Computed values

formula, space group, theory, shear modulus (VRH average) [GPa], polycrystalline Young's modulus (Hill) [GPa], VRH Poisson's ratio, polycrystalline longitudinal sound velocity [km/s], S-wave velocity of the polycrystalline material [km/s], elastic Debye temperature θD [K]
C4RuSr3, C2/m, PET-OMat-S (machine-learned potential), 22.70, 60.01, 0.321, 4.370, 2.242, 280.5